First-principles data

monoclinic HfO$_2$ (space group P2$_1$/c), Sn–W defect pair ($\mathrm{Sn_{Hf}}$–$\mathrm{W_{Hf}}$), charge -1, spin 1/2, about C1 symmetry, nucleus: O with 2 Hf at 2.01 to 2.10 Å and 1 Sn at 2.06 Å, 4.61 Å from the atom with the most spin
functional: r2SCAN on HSE06 geometries
remark: this charge is never the stable one; may be spin-contaminated; in a test radical the isotropic part was over 25% off the all-electron value
isotropic part of the ¹⁷O hyperfine tensor: 48.9 MHz
¹⁷O dipolar hyperfine coupling T (A∥ = a$_{iso}$ + 2T): 7.58 MHz

θ-Al$_2$O$_3$ (space group C2/m), F–Ga defect pair ($\mathrm{F_{O}}$–$\mathrm{Ga_{Al}}$), charge 0, spin 1/2, on the Al site with 4 O at a mean 1.77 Å and the O site with 3 Al at a mean 1.83 Å, about Cs symmetry, nucleus: O with 3 Al at 1.76 to 1.88 Å, 3.19 Å from the atom with the most spin, mean of 2 alike
functional: DD-PBE0 on HSE06 geometries
remark: this charge is never the stable one
isotropic part of the ¹⁷O hyperfine tensor: -21.1 MHz
¹⁷O dipolar hyperfine coupling T (A∥ = a$_{iso}$ + 2T): -2.21 MHz
¹⁷O quadrupolar coupling constant C$_Q$: 3.16 MHz
spin density integrated over the atom's Voronoi cell: 0.027 electrons

monoclinic ZrO2 (space group P21/c), La on Zr's site next to La on Zr's site, charge -1, spin 1/2, about C1 symmetry, nucleus: O with 2 Zr at 2.18 Å and 1 La at 2.54 Å, with the most spin
functional: DD-PBE0 on HSE06 geometries
remark: this charge is never the stable one
isotropic part of the ¹⁷O hyperfine tensor: -42.4 MHz
¹⁷O dipolar hyperfine coupling T (A∥ = a$_{iso}$ + 2T): -120 MHz
¹⁷O quadrupolar coupling constant C$_Q$: -14.2 MHz
spin density integrated over the atom's Voronoi cell: 0.808 electrons